First-principles data

| compound | space group | case | functional | remark | result |
|---|---|---|---|---|---|
| RuPtNi2Si4 | Pm | 1 + 1 superlattice | LDA | doubtful: the average over energy may be far from the value at the Fermi level itself, and can even change the other way | density of states within about 0.4 eV of the Fermi level 0.329 states/eV per atom |
| Ag1 Pb1 | P4/mmm | 1/1 superlattice | SCAN | - | density of states within about 0.4 eV of the Fermi level 0.336 states/eV per atom; Drude plasma energy (mean over directions) 7.604 eV; Drude plasma energy (in the basal plane) 7.572 eV; Drude plasma energy (along c) 7.666 eV; resistivity times mean free path, ρλ (mean over directions) 11.26 10⁻¹⁶ Ω m²; resistivity times mean free path, ρλ (in the basal plane) 11.39 10⁻¹⁶ Ω m² |
| CsRbO2 | Pmmm | 2 + 2 superlattice | MACE-MPA-0+D3(BJ) (machine-learned potential) | - | formation energy -1.2 eV/atom |
| Y2Ir2MgAl | Pmma | 1 + 1 superlattice | WC | - | calculated band gap 0.0 eV |
| Ag1 Ta1 | P4/nmm | - | RPBE | - | density of states within about 0.4 eV of the Fermi level 0.788 states/eV per atom |
| antiperovskite ZnCCo₃ | - | - | GGA-PBE | - | density 8.113 g/cm³; mean distance to the nearest neighbour 2.021 Å; lattice constant a 3.733 Å; mean distance from Co to its 2 nearest neighbours 1.867 Å |
| Br1 Hf2 I1 N2 | - | ultrathin sheet | PBE+D3(BJ) | doubtful | electron affinity 4.3 eV |
| Ge2 Hf1 Zr1 | Pmmm | - | GGA-PBE | - | calculated band gap 0.0 eV |
| Al1 C4 Cr1 Ta2 Ti4 | P6̄m2 | 1/1 superlattice | r²SCAN | - | magnetic moment 0.2 μB/atom |
| PdNiGe2 | Pmc21 | - | r²SCAN | doubtful: it includes the strain energy of another functional's geometry | formation energy -0.3 eV/atom |
| BiSbSeTe2 | - | sheet, two layers, parallel, Te over Sb | HSE | doubtful | electron affinity 4.2 eV |
| Heusler LiAg₂Sn | - | - | vdW-DF-C09 | doubtful: it includes the strain energy of another functional's geometry | formation energy -0.2 eV/atom |